Calculations on the B 1s core level of Rh2GdB2C (I4/mmm) (reference: ZrB2, in space group 191) with r²SCAN yield a Fermi-level-referenced binding energy (BE) of 187.46 eV, a XPS binding energy shift of -0.44 eV, an initial-state contribution to the binding energy shift of -0.46 eV and a relaxation contribution to the binding energy shift of 0.02 eV.
With r²SCAN, we obtain for the In 3d core level of δ-NiIn (Pm-3m) (reference: indium, in space group 139) a Fermi-level-referenced binding energy (BE) of 443.88 eV, a XPS binding energy shift of -0.02 eV, an initial-state contribution to the binding energy shift of -0.10 eV and a relaxation contribution to the binding energy shift of 0.08 eV.
With r²SCAN, we obtain for the Au 4f core level of Au4CaSb2 (Pnma) (reference: gold, in space group 225) a Fermi-level-referenced binding energy (BE) of 84.31 eV, a XPS binding energy shift of 0.31 eV, an initial-state contribution to the binding energy shift of 0.23 eV and a relaxation contribution to the binding energy shift of 0.07 eV.
With r²SCAN, we obtain for the Pd 3d core level of PdYSi (Pmmn) (reference: palladium, in space group 225) a Fermi-level-referenced binding energy (BE) of 336.90 eV, a XPS binding energy shift of 1.82 eV, an initial-state contribution to the binding energy shift of 1.12 eV and a relaxation contribution to the binding energy shift of 0.70 eV.
With r²SCAN, we obtain for the S 2p core level of lautite (CuAsS) (Pnma) (reference: 2H-TaS2, in space group 194) a Fermi-level-referenced binding energy (BE) of 162.69 eV, a XPS binding energy shift of 1.88 eV, an initial-state contribution to the binding energy shift of 1.70 eV and a relaxation contribution to the binding energy shift of 0.18 eV.
Calculations on the Y 3d5/2 core level of Y2B5 (P2_1/c) with HSE yield a Fermi-level-referenced binding energy (BE) of 154.67 eV.
Calculations on the Co 2p core level of epsilon-tricobalt nitride (reference: CoTe2, in space group 164) with r²SCAN yield a Fermi-level-referenced binding energy (BE) of 778.28 eV, a XPS binding energy shift of 0.22 eV, an initial-state contribution to the binding energy shift of 0.86 eV and a relaxation contribution to the binding energy shift of -0.63 eV.
With r²SCAN, we obtain for the Sb 3d core level of L11 silver antimony ditelluride (reference: antimony, in space group 166) a Fermi-level-referenced binding energy (BE) of 528.41 eV, a XPS binding energy shift of 0.21 eV, an initial-state contribution to the binding energy shift of 0.27 eV and a relaxation contribution to the binding energy shift of -0.06 eV.
Calculations on the Co 2p core level of SnCo (P6/mmm) (reference: CoTe2, in space group 164) with r²SCAN yield a Fermi-level-referenced binding energy (BE) of 777.82 eV, a XPS binding energy shift of -0.24 eV, an initial-state contribution to the binding energy shift of 0.39 eV and a relaxation contribution to the binding energy shift of -0.63 eV.
With r²SCAN, we obtain for the N 1s core level of perovskite AlTi3N (reference: TiN, in space group 225) a Fermi-level-referenced binding energy (BE) of 397.21 eV, a XPS binding energy shift of 0.04 eV, an initial-state contribution to the binding energy shift of -0.01 eV and a relaxation contribution to the binding energy shift of 0.05 eV.
With r²SCAN, we obtain for the S 2p core level of Hg4TeSe2S (I-42m) (reference: 2H-TaS2, in space group 194) a Fermi-level-referenced binding energy (BE) of 161.06 eV, a XPS binding energy shift of 0.25 eV, an initial-state contribution to the binding energy shift of 0.53 eV and a relaxation contribution to the binding energy shift of -0.27 eV.
With r²SCAN, we obtain for the Si 2p core level of Ni7Si (Fm-3m) (reference: silicon, in space group 227) a Fermi-level-referenced binding energy (BE) of 99.61 eV, a XPS binding energy shift of 0.82 eV, an initial-state contribution to the binding energy shift of 0.99 eV and a relaxation contribution to the binding energy shift of -0.17 eV.
With r²SCAN, we obtain for the Si 2p core level of Cu3Si (tricopper silicide) (I4/mmm) (reference: silicon, in space group 227) a Fermi-level-referenced binding energy (BE) of 99.64 eV, a XPS binding energy shift of 0.85 eV, an initial-state contribution to the binding energy shift of 1.37 eV and a relaxation contribution to the binding energy shift of -0.53 eV.
With r²SCAN, we obtain for the Ta 4f core level of TiTaC2 (P4/mmm) (reference: tantalum, in space group 229) a Fermi-level-referenced binding energy (BE) of 23.32 eV, a XPS binding energy shift of 1.72 eV, an initial-state contribution to the binding energy shift of 1.46 eV and a relaxation contribution to the binding energy shift of 0.26 eV.
With r²SCAN, we obtain for the Ta 4f core level of Pt3Ta (Pmmn) (reference: tantalum, in space group 229) a Fermi-level-referenced binding energy (BE) of 23.67 eV, a XPS binding energy shift of 2.07 eV, an initial-state contribution to the binding energy shift of 2.02 eV and a relaxation contribution to the binding energy shift of 0.04 eV.
With r²SCAN, we obtain for the Ti 2p core level of ordered Zr0.125Ti0.875N (Fm-3m) (reference: titanium, in space group 194) a Fermi-level-referenced binding energy (BE) of 454.79 eV, a XPS binding energy shift of 0.99 eV, an initial-state contribution to the binding energy shift of 1.12 eV and a relaxation contribution to the binding energy shift of -0.13 eV.
With r²SCAN, we obtain for the B 1s core level of Ta3B4 (Immm) (reference: ZrB2, in space group 191) a Fermi-level-referenced binding energy (BE) of 188.59 eV, a XPS binding energy shift of 0.69 eV, an initial-state contribution to the binding energy shift of 0.79 eV and a relaxation contribution to the binding energy shift of -0.09 eV.
Calculations on the C 1s core level of Y4C5 (Pbam) (reference: graphite, in space group 194) with r²SCAN yield a Fermi-level-referenced binding energy (BE) of 282.29 eV, a XPS binding energy shift of -2.11 eV, an initial-state contribution to the binding energy shift of -0.82 eV and a relaxation contribution to the binding energy shift of -1.29 eV.
With r²SCAN, we obtain for the Mn 2p core level of φ-Al10Mn3 (reference: ferromagnetic MnP, in space group 62) a Fermi-level-referenced binding energy (BE) of 638.27 eV, a XPS binding energy shift of -0.43 eV, an initial-state contribution to the binding energy shift of -0.67 eV and a relaxation contribution to the binding energy shift of 0.24 eV.
With r²SCAN, we obtain for the Co 2p core level of Co3Ru (P-6m2) (reference: CoTe2, in space group 164) a Fermi-level-referenced binding energy (BE) of 778.37 eV, a XPS binding energy shift of 0.31 eV, an initial-state contribution to the binding energy shift of 0.85 eV and a relaxation contribution to the binding energy shift of -0.54 eV.
Calculations on the Cu 2p core level of Cu3Sn3S8 (R-3m) (reference: copper, in space group 225) with r²SCAN yield a Fermi-level-referenced binding energy (BE) of 931.80 eV, a XPS binding energy shift of -0.90 eV, an initial-state contribution to the binding energy shift of -0.81 eV and a relaxation contribution to the binding energy shift of -0.10 eV.
Calculations on the Cu 2p core level of Sn4Cu8Ca3 (P6_3mc) (reference: copper, in space group 225) with r²SCAN yield a Fermi-level-referenced binding energy (BE) of 933.03 eV, a XPS binding energy shift of 0.33 eV, an initial-state contribution to the binding energy shift of 0.17 eV and a relaxation contribution to the binding energy shift of 0.16 eV.
Calculations on the W 4f core level of WZnN2 (P6_3mc) (reference: tungsten, in space group 229) with r²SCAN yield a Fermi-level-referenced binding energy (BE) of 32.97 eV, a XPS binding energy shift of 1.57 eV, an initial-state contribution to the binding energy shift of 1.27 eV and a relaxation contribution to the binding energy shift of 0.30 eV.
Calculations on the Ti 2p core level of Ni2Ti4O (Fd-3m) (reference: titanium, in space group 194) with r²SCAN yield a Fermi-level-referenced binding energy (BE) of 453.69 eV, a XPS binding energy shift of -0.11 eV, an initial-state contribution to the binding energy shift of 0.07 eV and a relaxation contribution to the binding energy shift of -0.18 eV.
With r²SCAN+U, we obtain for the Pt 4f7/2 core level of platinum cobalt oxide delafossite a Fermi-level-referenced binding energy (BE) of 71.80 eV.
Calculations on the Si 2p core level of LaPd2Si2 (I4/mmm) (reference: silicon, in space group 227) with r²SCAN yield a Fermi-level-referenced binding energy (BE) of 98.61 eV, a XPS binding energy shift of -0.18 eV, an initial-state contribution to the binding energy shift of 0.29 eV and a relaxation contribution to the binding energy shift of -0.48 eV.
With r²SCAN, we obtain for the Nb 3d core level of Nb5Ge3 (I4/mcm) (reference: niobium, in space group 229) a Fermi-level-referenced binding energy (BE) of 203.01 eV, a XPS binding energy shift of 0.71 eV, an initial-state contribution to the binding energy shift of 0.77 eV and a relaxation contribution to the binding energy shift of -0.06 eV.
With HSE, we obtain for the P 2p3/2 core level of Pd2CaP2 (I4/mmm) a Fermi-level-referenced binding energy (BE) of 129.32 eV.
With r²SCAN, we obtain for the Te 3d core level of WC-type zirconium monotelluride (reference: NiTe2, in space group 164) a Fermi-level-referenced binding energy (BE) of 573.51 eV, a XPS binding energy shift of 0.89 eV, an initial-state contribution to the binding energy shift of 0.15 eV and a relaxation contribution to the binding energy shift of 0.74 eV.
With HSE, we obtain for the Ta 4f7/2 core level of TaTi3N4 (Pm-3m) a Fermi-level-referenced binding energy (BE) of 23.93 eV.
With HSE, we obtain for the Mo 3d5/2 core level of gamma-molybdenum monocarbide (P-6m2) a Fermi-level-referenced binding energy (BE) of 226.86 eV.
Calculations on the O 1s core level of Nb5Ba2O9 (P4/mmm) (reference: IrO2, in space group 136) with r²SCAN yield a Fermi-level-referenced binding energy (BE) of 530.87 eV, a XPS binding energy shift of 0.87 eV, an initial-state contribution to the binding energy shift of 0.21 eV and a relaxation contribution to the binding energy shift of 0.67 eV.